We ran DFT-LDA on monoclinic YScTa$_{2}$O$_{8}$ (space group P2) (+0.75% [100] uniaxial strain) (remark: doubtful) and found that its harmonic average of the effective mass of holes over crystal directions is 1.911 m_e.
When monoclinic yttrium tantalate (YTaO$_{4}$) (space group P2$_{1}$) (sheared by +1.12% between the [001] and [010] axes) is calculated with DFT (PBE), the harmonic average of the effective mass of holes over crystal directions is 1.857 m_e.
We ran DFT (PBE) on Tl4ClBr3 (space group Cmmm) (remark: doubtful) and found that its harmonic average of the effective mass of holes over crystal directions is 0.425 m_e.
We ran DFT (PBEsol) on YScIn2N4 (space group R-3m) and found that its harmonic average of the effective mass of holes over crystal directions is 0.608 m_e, its modulus of rigidity (Hill average) is 96.18 GPa, its VRH-averaged elastic modulus E is 245.6 GPa, its elastic stiffness coefficient c$_{11}$ is 350.9 GPa and its elastic stiffness coefficient c$_{12}$ is 113.7 GPa.